{"formula": "orthorhombic TiZrSi", "sg": "Ima2, No. 46", "xc": "r2SCAN meta-GGA", "formation energy from the elements [eV per atom]": -0.73}
{"formula": "CdZn3Se4", "sg": "Pm", "xc": "WC", "remark": "doubtful: it includes the strain energy of another functional's geometry", "formation energy from the elements [eV per atom]": -0.62}